## isolated Au adatom on the clean p(2×2) buckled-dimer Si(100) surface, unreacted with the surface
HSE06+D3(BJ)//r2SCAN+rVV10 results
remark: the same calculation in r2SCAN+rVV10 missed its lab check; may include a change of the surface itself; the program warned about an electronic state
adatom adsorption energy vs. free atom, sign chosen so that positive means bound: 3.39 eV